Computed values

PBEsol ΔSCF on r2SCAN geometries run on rhombohedral LaAlO3 [R-3c], N on O's site next to interstitial H, charge 0, atom: Al with 5 O at 1.88 to 1.93 Å and 1 N at 1.96 Å, 2.0 Å from the defect (remark: such values missed their lab check, which had only other elements) finished: ΔBE(Al 2p) vs. defect-free bulk = -0.19 eV
HSE06 ΔSCF on r2SCAN geometries run on A-La2O3, substitutional Al impurity at the La site next to a substitutional Y impurity at the La site, charge 0, atom: Al with 4 O at 1.79 to 1.81 Å and 1 Y at 3.22 Å, part of the defect (remark: such values missed their lab check, which had only other elements) finished: Al 2p binding energy minus that of aluminum substituting for lanthanum in charge state 0 = -0.01 eV
r2SCAN ΔSCF on HSE06 geometries run on Al2O3/As-terminated In0.5Ga0.5As(001), Al atom (bonded to 5 O at 1.84 to 2.21 Å and 1 As at 2.59 Å; bonded to the added O; 1.3 Å into the amorphous Al2O3 from the interface) at an As dangling bond (backed by one Al, one Ga and one In) with added OH (charge -2; 0.1 Å into the In0.5Ga0.5As from the interface) in a stack (remark: atoms' shifts narrowly missed their lab check; one small model of the interface; the alloy is an ordered stand-in; the passivant doesn't stay bonded at the defect; the defect has rebonded away from its first site; the frozen core made Al's shifts 12% off in test molecules) finished: Al 2p chemical shift relative to the same atom in the absence of the defect = -0.75 eV
HSE06 ΔSCF run on amorphous InGa3Zn2O8 with an amorphous Al2O3 overlayer, Al atom (bonded to 5 O at 1.80 to 1.90 Å; bonded to the added O; 2.7 Å into the amorphous Al2O3 from the interface) at interstitial O (charge -2; 2.8 Å into the amorphous Al2O3 from the interface) in a stack (remark: atoms' shifts narrowly missed their lab check; one small model of the interface; includes a wider rearrangement of the stack; the frozen core made Al's shifts 12% off in test molecules) finished: Al 2p chemical shift relative to the same atom in the absence of the defect = -1.55 eV
HSE06 ΔSCF run on amorphous Al2O3 with an amorphous HfO2 overlayer, Al atom (bonded to 4 O at 1.72 to 1.93 Å; 2.7 Å from the defect's centre; 5.1 Å into the amorphous Al2O3 from the other interface) at an O vacancy (charge +2; 4.2 Å into the amorphous Al2O3 from the interface) in a stack (remark: atoms' shifts narrowly missed their lab check; one small model of the interface; includes a wider rearrangement of the stack; the frozen core made Al's shifts 12% off in test molecules) finished: Al 2p chemical shift relative to the same atom in the absence of the defect = 1.04 eV
r2SCAN ΔSCF run on α-Al2O3, substitutional Si impurity at the Al site next to a substitutional Zr impurity at the Al site, charge -2, atom: Al with 3 O at 1.79 Å, 2.4 Å from the defect (remark: such values missed their lab check, which had only other elements) finished: ΔBE(Al 2p) vs. defect-free bulk = -1.70 eV, initial-state contribution to the Al 2p core-level shift relative to the perfect crystal = -1.29 eV, ΔEB(Al 2p) due to final-state effects (vs. the pristine host) = -0.41 eV
r2SCAN ΔSCF run on 2H-AlN, substitutional Hf impurity at the Al site next to a substitutional Hf impurity at the Al site, charge -2, atom: Al with 4 N at 1.76 to 1.90 Å, 3.4 Å from the defect (remark: such values missed their lab check, which had only other elements) finished: ΔBE(Al 2p) vs. defect-free bulk = -1.54 eV, initial-state contribution to the Al 2p core-level shift relative to the perfect crystal = -1.41 eV, ΔEB(Al 2p) due to final-state effects (vs. the pristine host) = -0.13 eV
r2SCAN ΔSCF run on cubic Y2O3, substitutional Al impurity at the Y site next to a substitutional F impurity at the O site, charge -1, on the Y site with 6 O at 2.25 to 2.33 Å, atom: Al with 3 O at 1.82 to 1.86 Å and 3 Y at 2.96 to 3.02 Å, part of the defect (remark: such values missed their lab check, which had only other elements) finished: Al 2p binding energy minus that of aluminum substituting for yttrium in charge state 0 = -1.74 eV, initial-state Al 2p binding-energy shift with respect to the Al_Y defect with charge 0 = -1.22 eV, final-state relaxation contribution to the Al 2p BE shift (reference: Al on the Y sublattice at charge 0) = -0.52 eV